DFT results

Formula	Case	Theory	Remark	Transition level above valence band of monolayer WS2 (+1/0) [eV]	Transition level below conduction band of monolayer WS2 (+1/0) [eV]	Transition level above valence band of amorphous HfO2 (+1/0) [eV]	Transition level below conduction band of amorphous HfO2 (+1/0) [eV]
O-Hf2 dangling bond near the amorphous-HfO2/monolayer-WS2 heterointerface	1.2 Å into the amorphous HfO2 from interface 1	HSE06+D3(BJ)	one site in one model; a metastable level; the glass itself may hold the carrier; this method missed its lab check	0.07	1.99	1.34	4.21